Simulation summary

* amorphous oxide of In and Zn in the atomic ratio 1:2, Zn atom (bonded to 5 O; to 6 O without the defect; 2.36 Å from the defect) at an O vacancy holding one H (charge +1; as H on metal; the missing O was bonded to 4 Zn; nearest metals Zn at 1.8 Å, Zn at 1.8 Å, Zn at 2.0 Å, Zn at 2.4 Å and Zn at 3.1 Å): r²SCAN (remark: not checked against measurements; a learned potential made the glass; without the cell's charged background, about 0.2 eV higher per unit of positive charge; with the core hole its sign may differ) initial-state Zn 1s core-level binding energy shift relative to the Zn average in the defect-free film 0.20 eV, Zn 1s binding energy shift in the initial-state approximation, relative to the same atom without the defect 0.24 eV